Within r²SCAN, ordered Mg0.25Zn0.75Au (R3) is found to have a density of 12.83 g cm⁻³, an energy relative to the most stable decomposition products of 7 meV/atom and a DOS at the Fermi level of 0.26 per eV per atom.
Cu3ZnGa2 (R3m) was studied in r²SCAN, where its density equals 7.83 g cm⁻³, its energy relative to the most stable decomposition products equals 59 meV/atom, its crystal binding energy relative to isolated atoms equals 3.20 eV per atom and its DOS at the Fermi level equals 0.26 per eV per atom.
Rh3GaBi2 (P-62m) was studied in r²SCAN, where its density equals 10.93 g cm⁻³, its energy relative to the most stable decomposition products equals 227 meV/atom, its crystal binding energy relative to isolated atoms equals 4.08 eV per atom and its DOS at the Fermi level equals 0.38 per eV per atom.
Within r2SCAN+U, MgNiO2 (P4/mmm) is found to have a density of 5.20 g cm⁻³ and an energy relative to the most stable decomposition products of -5 meV/atom.
CuZn2Te2I (P3m1) was studied in r²SCAN, where its density equals 5.63 g cm⁻³, its energy relative to the most stable decomposition products equals 47 meV/atom and its crystal binding energy relative to isolated atoms equals 2.54 eV per atom.
Within r²SCAN, Cu3BeS4 (I-42m) is found to have a density of 4.13 g cm⁻³, an energy relative to the most stable decomposition products of 46 meV/atom, a crystal binding energy relative to isolated atoms of 3.88 eV per atom and a DOS at the Fermi level of 0.53 per eV per atom.
Within r²SCAN, Ni3Sn-type Ti3In is found to have a density of 5.97 g cm⁻³, an energy relative to the most stable decomposition products of 20 meV/atom, a crystal binding energy relative to isolated atoms of 4.29 eV per atom and a DOS at the Fermi level of 0.68 per eV per atom.
Na2NiF4 (Pbam) was studied in r²SCAN, where its density equals 3.66 g cm⁻³, its energy relative to the most stable decomposition products equals 2 meV/atom and its crystal binding energy relative to isolated atoms equals 4.16 eV per atom.